DFT results

Q: What does optB88-vdW//rev-vdW-DF2 give for the reaction RuH(PF2)2* → RuH(PF2)* + PF2* on Ru(0001) (remark: this method puts whole depositions too far uphill)?
A: The ΔrE for separately adsorbed species is -0.04 eV.

Q: What does rev-vdW-DF2 give for the reaction MoO(C6H6)* → MoO* + C6H6* on Mo(321) (remark: this method puts whole depositions too far uphill)?
A: The ΔrE for separately adsorbed species is 0.19 eV.